DFT results

1. OH-covered monoclinic HfO2(-111) (2.3 terminal OH nm⁻², 2.3 bridging OH nm⁻²), band of the antisymmetric C-H stretch of CH2 bonded to C and Si (mixed with the antisymmetric C-H stretch of CH2 bonded to two C; one mode per cell) at the reacting site after the step O-H* + Si(nPr)Cl3 → O-Si(nPr)Cl2* + HCl, cell covering 1.3 square nanometres: DFT-PBEsol (remark: not checked against measurements; the product may have lower forms; rough, from few k-points) integrated IR absorption intensity per cell, summed over both in-plane polarisations 11 km/mol
2. amorphous InGaZnO4 with a surface OH density of 6.9 nm⁻², loss peak (mostly the antisymmetric C-H stretch of CH3 bonded to N; the higher in wavenumber of 2 such) in the infrared difference spectrum (after less before, reacting groups only, field normal to the surface, 20 cm-1 line width) of the step O-H* + O-SiMe2(NMe2)* → (O)2SiMe2* + HNMe2 (earlier: SiMe2(NMe2)2 binds at O-H and loses NMe2 as HNMe2), cell covering 1.2 square nanometres: r²SCAN+rVV10 (remark: not checked against measurements; one small patch, and a learned potential made the glass; the product may have lower forms) IR int. loss (normalized per cell, height-matched single line) 2.9 km/mol